r2SCAN meta-GGA run on BaCu2S3 [Immm, orthorhombic] finished: permittivity at 633 nm (ε1) = 0.23, permittivity at 633 nm (ε2) = 3.4
r2SCAN meta-GGA run on MgAg2Zn [Imm2, orthorhombic] finished: colour CIELAB (L*) = 88, colour CIELAB (a*) = 4, colour CIELAB (b*) = -4, colour CIELAB (C*) = 6
r²SCAN+U+rVV10 run on Cs6V3Br14 [P3, trigonal] finished: energy above hull = 104 meV/atom, density = 3.79 g/cm³
r²SCAN+rVV10 run on La4SbTe2S [P2/m, monoclinic] finished: absorption of a small sphere in water (400 to 700 nm) = 12 μm²/μm³, absorption of a small sphere in water (700 to 1350 nm) = 19 μm²/μm³
r²SCAN+rVV10 run on Nb2PtS6 [C2/m, monoclinic] finished: bulk modulus = 49 GPa
r2SCAN meta-GGA run on Ti2Bi [I4/mmm, tetragonal] finished: field gradient Vzz (Ti) = -1.85 ×10²¹ V/m², field gradient's asymmetry (Ti) = 0.00, quadrupole coupling size (Ti) = 11.1 MHz, highest NQR line (Ti) = 2.37 MHz, field gradient Vzz (Bi) = 1.33 ×10²¹ V/m², field gradient's asymmetry (Bi) = 0.00
r2SCAN meta-GGA run on Ta6O [C2/m, monoclinic] finished: interband ε2 (3 eV) = 17, interband ε2 (5 eV) = 13
r²SCAN+rVV10 run on V2Se3 [C2/m, monoclinic] finished: energy of formation = -0.85 eV per atom